Computed values

amorphous SiO2 functionalized with 4.1 Si-CH3 groups per square nanometer, reaction RuO4 → RuO4* (with its Ru=O added across a bond of the surface's Si, which opens), 1.45 nm² of surface per supercell
functional: optB88-vdW//r2SCAN+rVV10
remark: r2SCAN+rVV10 missed its lab check on barriers; a lower, reacted state exists; may include the release of crowding strain; one patch of a glass that a learned potential made; the slab may have a lower form
barrier height measured from the adsorbed state: 1.89 eV